Simulation summary

ordered Ga0.875Al0.125As (F-43m), Cu(Al) center, an ordered alloy by r2SCAN -> distance between Cu and its nearest neighbor As in the 0 charge state 2.35 Å, distance of the Cu atom from the lattice site, charge 0 0.01 Å, distance between Cu and its nearest neighbor As in the -1 charge state 2.35 Å, distance of the Cu atom from the lattice site, charge -1 0.03 Å